{"compound": "CsKSF6", "space_group": "P312", "method": "SevenNet-l3i5 (machine-learned potential)", "formation energy from the elements [eV/atom]": -2.10}
{"compound": "Ca2GeS4", "space_group": "P2_1/m", "method": "r2SCAN meta-GGA", "calculated smallest valence-to-conduction band gap at the same k-point [eV]": 2.678}
{"compound": "Sc4CSb2", "space_group": "I4/mmm", "method": "DFT-LDA", "atomic volume [Å³/atom]": 19.6}
{"compound": "W3S2Se2Te2", "space_group": "P3m1", "system": "-3% biaxial strain in the (0001) plane", "method": "rev-vdW-DF2", "strain energy [meV per atom]": 28.87, "average in-plane normal stress (+ tensile, − compressive) [GPa]": -7.381}
{"compound": "Cu3Li", "space_group": "Pm-3m", "method": "r2SCAN-L", "formation energy from the elements [eV/atom]": -0.03}
{"compound": "ZrNb2WC4", "space_group": "R3m", "method": "r2SCAN meta-GGA", "density of states N(E) averaged over approximately E_F ± 0.2 eV [states/eV per atom]": 0.314, "G_Hill [GPa]": 208.5, "isotropic Young's modulus in the Voigt–Reuss–Hill (VRH) scheme [GPa]": 510.1, "stiffness matrix element C11 [GPa]": 573.5, "stiffness matrix element C12 [GPa]": 156.9, "stiffness matrix element C13 [GPa]": 188.6}
{"compound": "InAlS2Se", "space_group": "Cmc21", "method": "rev-vdW-DF2", "effective mass of electrons [m_e]": 0.21}
{"compound": "Sn3Cd3SSe5", "space_group": "P3m1", "method": "DFT (PBEsol)", "atomic volume [Å³/atom]": 31.2}
{"compound": "KVN2", "space_group": "Fd-3m", "method": "DFT (PBEsol)", "remark": "doubtful", "reciprocal of the direction-averaged inverse hole effective mass [m_e]": 0.255}
{"compound": "Mg3Rh4Ga", "space_group": "P4/mmm", "method": "r2SCAN meta-GGA", "atomic volume [Å³/atom]": 14.4}
{"compound": "YCoSi2", "space_group": "Cmcm", "method": "r2SCAN meta-GGA", "density of states N(E) averaged over approximately E_F ± 0.2 eV [states/eV per atom]": 0.449}
{"compound": "MoCo5Al2", "space_group": "R-3m", "method": "DFT (PBEsol)", "remark": "doubtful; without LO-TO splitting", "highest optical phonon frequency at Γ [cm-1]": 349}
{"compound": "Ag3SbO4", "space_group": "P-43n", "method": "r2SCAN meta-GGA", "unit-cell edge length a [Å]": 6.270, "D_calc [g/cm³]": 6.863, "mean nearest-neighbor separation [Å]": 2.075}
{"compound": "strontium indate", "space_group": "R-3m", "measured": "SrIn2O4 (tunnel structure, Pnma): band gap = 3.6 eV", "method": "M08-HX", "calculated E_g [eV]": 4.88}
{"compound": "BaLuCuCoO5", "space_group": "P4mm", "method": "DFT-LDA", "remark": "doubtful", "formation energy from the elements [eV/atom]": -2.27}
{"compound": "S", "space_group": "C2/c", "system": "+0.75% biaxial strain in the (100) plane", "measured": "unstrained S (octahedral (orthorhombic), Fddd): density = 2.07 g/cm³ (273 K)", "method": "HSE06+D3", "unit-cell edge length a [Å]": 12.77, "unit-cell parameter b [Å]": 10.60, "c [Å]": 8.776, "D_calc [g/cm³]": 1.887, "mean nearest-neighbor separation [Å]": 2.027, "minimum first-shell distance around S [Å]": 2.020}